DFT results

At the B3LYP level, Ag8 Ir1 La7 O16 (R-3m) shows a volume of 19.2 Å³ per atom.
According to HSE06, Sr3In2P4 (Pnnm) has a volume of 27.0 Å³ per atom.
At the r2SCAN level, the (102) surface plane of Nb5 Ta2 Ti4 (P-1) shows a surface energy of 2.14 J/m².
At the r2SCAN level, Sn1 W31 (Fm-3m) shows a shear modulus of 154 GPa and a Young's modulus of 397 GPa.